Calculated properties

crystal, space group, theory, result
YTcI, R-3m, DFT (r2SCAN), crystallographic density Dx 5.81 g cm⁻³; signed distance to the hull of all other phases (positive above) -19 meV/atom; cohesion energy 4.74 eV per atom; total DOS at the Fermi energy 0.35 per eV per atom
Al₂GeZr, I4̄m2, DFT (r2SCAN), crystallographic density Dx 5.30 g cm⁻³; signed distance to the hull of all other phases (positive above) 60 meV/atom; cohesion energy 4.64 eV per atom; total DOS at the Fermi energy 0.18 per eV per atom
SeTe₃, C2/m, r2SCAN+rVV10, crystallographic density Dx 6.48 g cm⁻³; signed distance to the hull of all other phases (positive above) 98 meV/atom; cohesion energy 2.47 eV per atom; total DOS at the Fermi energy 0.51 per eV per atom
Te2Se, P63mc, r2SCAN+rVV10, crystallographic density Dx 6.07 g cm⁻³; signed distance to the hull of all other phases (positive above) 56 meV/atom; cohesion energy 2.53 eV per atom